With r2SCAN+rVV10, we obtain for an unsupported (101) nanosheet comprising 7 cationic layers of m-HfO2 (P21/c) (without adsorbed species) (remark: the same calculation in HSE06 missed its lab check; the k-mesh can miss a band edge) a depth of the bulk valence band maximum below the average of the two surface vacuum levels of 6.35 eV. With HSE06 on r2SCAN+rVV10 geometries, we obtain for an unsupported (112) nanosheet comprising 8 cationic layers of t-Hf0.5Zr0.5O2 (P42/nmc) (3 NH-for-O substitution(s) per 37 Å² surface cell on each side, layer-by-layer Hf/Zr ordering, indices of the 3.6 × 3.6 × 5.2 Å bulk cell) (remark: this method missed its lab check; sensitive to the arrangement of H; the k-mesh can miss a band edge) a depth of the bulk valence band maximum below the average of the two surface vacuum levels of 6.16 eV. With one-shot HSE06 on r2SCAN+rVV10 orbitals and geometries, we obtain for an unsupported (101) nanosheet comprising 5 cationic layers of t-ZrO2 (P42/nmc) (top and bottom surfaces each with 5 H2O added per 45 Å², Miller indices of the 3.6 × 3.6 × 5.2 Å cell) (remark: this method missed its lab check; some molecules are loosely bound and turn easily; sensitive to the arrangement of H; the k-mesh can miss a band edge) an IP (bulk VBM, higher-vacuum-level side) of 7.30 eV and an IP (bulk VBM, lower-vacuum-level side) of 6.09 eV. With one-shot HSE06 on r2SCAN+rVV10 orbitals and geometries, we obtain for a freestanding 9-cation-layer (010) slab cleaved from bulk C2/m β-Ga2O3 (bare slab, Miller indices for a 12.2 × 3.0 × 5.8 Å cell) (remark: this method missed its lab check; the k-mesh can miss a band edge) a depth of the bulk valence band maximum below the average of the two surface vacuum levels of 8.53 eV. Calculations on a free-standing (100) film of 7 cation layers cut from body-centred tetragonal (P42/mnm) GaN (bare slab, Miller indices for a 5.5 × 5.5 × 3.2 Å cell) with one-shot HSE06 on r2SCAN+rVV10 orbitals and geometries (remark: not checked against measurements; the k-mesh can miss a band edge) yield an IP (average of both sides) of 6.39 eV, an EA (average of both surfaces) of 3.29 eV and a calculated E_gap (counting any surface states) of 3.1 eV. With one-shot HSE06 on r2SCAN+rVV10 orbitals and geometries, we obtain for an isolated slab of 10 cation layers cleaved from bulk rutile TiO2 (P42/mnm) along the (001) plane (2×2 supercell, 4 H2O adsorbed on each surface per 84 Å² cell) (remark: not checked against measurements; sensitive to the arrangement of H; the k-mesh can miss a band edge) an IP (average of both sides) of 7.42 eV. With one-shot HSE06 on r2SCAN+rVV10 orbitals and geometries, we obtain for a free-standing (100) film of 8 cation layers cut from rock salt (Fm-3m) AlN (bare) (remark: not checked against measurements; the k-mesh can miss a band edge) an IP (average of both sides) of 5.47 eV, an EA (average of both surfaces) of 1.05 eV and a calculated E_gap (counting any surface states) of 4.4 eV. With r2SCAN+rVV10, we obtain for a free-standing (101) film of 6 cation layers cut from tetragonal (P42/nmc) ZrO2 (indexed on a 3.6 × 3.6 × 5.2 Å cell, bare, doped with 1 La for Zr and 1 interstitial H per 45 Å² cell, dopants in the outermost cation layer) (remark: not checked against measurements; the k-mesh can miss a band edge) an ionization potential (IP) at the face nearest the dopants of 5.98 eV, an ionization potential on the side away from the dopants of 7.15 eV, an EA (surface nearest the dopants) of 1.74 eV, an EA (far face) of 2.91 eV and a calculated E_gap (counting any surface states) of 4.2 eV. With HSE06 on r2SCAN+rVV10 geometries, we obtain for a free-standing (001) film of 4 cation layers cut from θ (C2/m) Al2O3 (indexed on a 11.8 × 2.9 × 5.6 Å cell, bare) (remark: this method missed its lab check; it may have no barrier to the lower form; only metastable; the k-mesh can miss a band edge) a depth of the bulk valence band maximum below the average of the two surface vacuum levels of 8.47 eV. With one-shot HSE06 on r2SCAN+rVV10 orbitals and geometries, we obtain for an unsupported (100) nanosheet comprising 6 cationic layers of orthorhombic Pca21-Hf0.5Zr0.5O2 (polar axis c, Hf and Zr in alternate planes, 1×2 cell, bare, doped with 2 Y for Hf and 1 O vacancy per 51 Å² cell, dopants in the outermost cation layer at the face with the lower vacuum level before doping) (remark: not checked against measurements; the doped film is only metastable; the k-mesh can miss a band edge) an ionisation energy (face with the higher vacuum level before doping) of 8.36 eV, an ionisation energy (face with the lower vacuum level before doping) of 6.95 eV, an electron affinity (face with the higher vacuum level before doping) of 3.39 eV, an electron affinity (face with the lower vacuum level before doping) of 1.98 eV and a calculated E_gap (counting any surface states) of 5.0 eV.